- MgTiN2 (I41/amd): DFT-r2SCAN optical transition energy (median) 3.894 eV